DFT results

HSE06 hybrid DFT predicts that BiAsO3 (space group P21/c) has a calculated bandgap energy of 4.08 eV.

r2SCAN meta-GGA gives TiW<sub>3</sub> (space group No. 71) a volume per atom of 15.8 A^3/atom.

r2SCAN meta-GGA gives MnCoGe (space group No. 46) a volume per atom of 12.9 A^3/atom.

the study of a defect (r2SCAN+rVV10, against HSE06's band edges) predicts that a H interstitial (H<sub>i</sub>) in ordered Cd<sub>0.75</sub>Zn<sub>0.25</sub>Te (space group No. 186) has an E<sub>form</sub> (mid-gap Fermi level, growth conditions favoring the defect) of 2.06 eV.

r2SCAN+rVV10 gives a (11-20)-oriented TlGa<sub>11</sub>Sb<sub>12</sub> surface (space group No. 156) a specific surface energy of 0.65 J m-2.

r2SCAN meta-GGA predicts that LiBeAl<sub>3</sub>Si<sub>33</sub>C<sub>36</sub> (space group No. 8) has a r2SCAN high-frequency relative permittivity of 6.71.

r2SCAN meta-GGA predicts that the (110) surface of KNa11BiNb3O16 (space group Cm) (remark: may be polar) has a specific surface energy of 0.85 J m-2.

r2SCAN+rVV10 gives BaAc2O4 (space group R-3m) a bulk modulus of 98 GPa.

HSE06 hybrid DFT gives MgSc8(SH)6Se2S8 (space group C2) a calculated E<sub>g</sub> (direct) of 2.77 eV and a calculated band gap including spin-orbit coupling of 2.71 eV.

r2SCAN+rVV10 gives ZrMoCo2Si2 (space group Pmn21) a volume per atom of 13.3 A^3/atom.

r2SCAN+U gives Mn<sub>2</sub>O<sub>3</sub> (space group No. 163) a calculated E<sub>g</sub> (direct) of 1.27 eV. As measured, Mn2O3 (ζ, perovskite, P-1) has a band gap of 0.45 eV (direct).

r2SCAN+rVV10 gives CaPbAl4Si4O16 (space group P-3) a density of 3.50 g/cm^3, a formation energy ΔE<sub>cp</sub> relative to the most competing phases of 24 meV atom⁻¹ and a cohesive energy of 6.37 eV atom⁻¹.